Simulation summary

| compound | case | functional | remark | ¹H a_iso [MHz] | smallest-magnitude principal value of the ¹H hyperfine tensor [MHz] | intermediate-magnitude principal value of the ¹H hyperfine tensor [MHz] | ¹H HFCC (largest-magnitude principal component) [MHz] |
|---|---|---|---|---|---|---|---|
| non-crystalline InGaZnO4 formed by cooling at 270 kelvin per picosecond | H atom (neighbours Zn at 1.69 Å (which has 4 O), In at 1.78 Å (4 O); nearest O at 2.60 and 2.62 Å) at an O vacancy holding one H (charge 0; as H on metal; the missing O was bonded to 2 In, 1 Ga and 1 Zn; nearest metals In at 2.1 Å, Zn at 2.2 Å, In at 2.3 Å, Ga at 3.2 Å and Ga at 3.4 Å) | HSE06 on r2SCAN geometries | not checked against measurements; a learned potential made the glass; it may ionize in a larger cell; this form is never the stable one in HSE06 | 45.1 | 43.1 | 43.1 | 49.2 |
| amorphous In-Ga-Zn oxide (In:Ga:Zn = 5:1:6) | H atom (neighbours Zn at 1.60 Å (which has 3 O), Zn at 1.69 Å (4 O); nearest O at 2.27 and 2.57 Å) at an O vacancy with one H 2.4 Å away (charge 0; as H on metal; the missing O was bonded to 2 In and 2 Zn; the metals nearest to the vacant site are In at 1.8 Å, In at 2.0 Å, In at 2.5 Å, Zn at 2.5 Å and Zn at 2.8 Å) | HSE06 on r2SCAN geometries | not checked against measurements; a learned potential made the glass; it may ionize in a larger cell; this form is never the stable one in HSE06 | 57.7 | 55.9 | 56.0 | 61.2 |
| Ga-Zn-O in the amorphous phase (Ga:Zn at. ratio 5:1) | H atom (neighbours Ga at 1.62 Å (which has 3 O), Zn at 1.79 Å (3 O); nearest O at 2.58 and 2.61 Å) at an O vacancy with one H 2.2 Å away (charge 0; as H on metal; the missing O was bonded to 2 Ga and 1 Zn; the metals nearest to the vacant site are Ga at 1.8 Å, Ga at 2.0 Å, Zn at 2.4 Å, Ga at 3.1 Å and Ga at 3.1 Å) | LAK on r2SCAN geometries | not checked against measurements; a learned potential made the glass; this form is never the stable one in HSE06 | 6.9 | 4.7 | 5.6 | 10.5 |
| amorphous In-Ga-Zn oxide (In:Ga:Zn = 1:3:6) | H atom (neighbours Ga at 1.55 Å (which has 3 O); nearest O at 2.40 and 2.58 Å) at an O vacancy holding one H (charge 0; as H on metal; the missing O was bonded to 2 Ga and 1 Zn; nearest metals Ga at 1.7 Å, Zn at 2.0 Å, Ga at 2.3 Å, Zn at 3.2 Å and Ga at 3.3 Å) | LAK on r2SCAN geometries | not checked against measurements; a learned potential made the glass; this form is never the stable one in HSE06 | 3.1 | 2.0 | 2.2 | 5.1 |
| Ga-Zn-O in the amorphous phase (Ga:Zn at. ratio 1:5) | H atom (neighbours Zn at 1.58 Å (which has 2 O), Ga at 1.85 Å (4 O); nearest O at 2.48 and 2.56 Å) at an O vacancy with one H 2.4 Å away (charge 0; as H on metal; the missing O was bonded to 1 Ga and 3 Zn; the metals nearest to the vacant site are Ga at 1.7 Å, Zn at 2.1 Å, Zn at 2.1 Å, Zn at 2.5 Å and Ga at 3.2 Å) | HSE06 on r2SCAN geometries | not checked against measurements; a learned potential made the glass; this form is never the stable one in HSE06 | 39.1 | 36.8 | 38.3 | 42.3 |
| In-Ga-O in the amorphous phase (In:Ga at. ratio 1:5) | H atom (nearest O at 0.982 and 2.42 Å; its O has Ga at 1.92 Å (which has 3 O), In at 2.13 Å (6 O)) at an O vacancy with one H 3.1 Å away (charge 0; as a hydroxyl; the missing O was bonded to 1 In and 2 Ga; the metals nearest to the vacant site are Ga at 1.5 Å, Ga at 1.5 Å, Ga at 3.0 Å, In at 3.0 Å and In at 3.4 Å) | LAK on r2SCAN geometries | not checked against measurements; a learned potential made the glass; this form is never the stable one in HSE06 | -30.2 | 16.6 | -50.0 | -57.2 |
| In-Zn-O in the amorphous phase (In:Zn at. ratio 1:5) | H atom (neighbours Zn at 1.69 Å (which has 3 O), Zn at 1.74 Å (3 O), Zn at 1.75 Å (3 O); nearest O at 2.36 and 2.52 Å) at an O vacancy with one H 3.3 Å away (charge 0; as H on metal; the missing O was bonded to 4 Zn; the metals nearest to the vacant site are In at 1.8 Å, Zn at 2.0 Å, Zn at 2.1 Å, In at 2.5 Å and Zn at 3.4 Å) | LAK on r2SCAN geometries | not checked against measurements; a learned potential made the glass; it may ionize in a larger cell; this form is never the stable one in HSE06 | 1.7 | 0.7 | 0.9 | 3.4 |
| amorphous In-Ga oxide (In:Ga = 3:1) | H atom (neighbours In at 1.86 Å (which has 4 O), In at 2.14 Å (5 O); nearest O at 2.56 and 2.70 Å) at an O vacancy with one H 2.6 Å away (charge 0; as H on metal; the missing O was bonded to 2 In and 1 Ga; the metals nearest to the vacant site are Ga at 1.9 Å, In at 2.3 Å, In at 2.3 Å, Ga at 3.0 Å and In at 3.4 Å) | LAK on r2SCAN geometries | not checked against measurements; a learned potential made the glass; this form is never the stable one in HSE06 | 85 | 83.0 | 83.6 | 88.2 |
| amorphous phase of In-Ga-Zn-O with 1:2:1 cation stoichiometry | H atom (neighbours Ga at 1.59 Å (which has 3 O), Zn at 1.78 Å (3 O); nearest O at 2.15 and 2.53 Å) at an O vacancy with one H 3.4 Å away (charge 0; as H on metal; the missing O was bonded to 1 In, 2 Ga and 1 Zn; the metals nearest to the vacant site are In at 1.8 Å, Zn at 2.0 Å, Ga at 2.5 Å, Ga at 3.2 Å and Ga at 3.3 Å) | HSE06 on r2SCAN geometries | not checked against measurements; a learned potential made the glass; this form is never the stable one in HSE06 | -3.3 | -0.7 | -4.4 | -4.9 |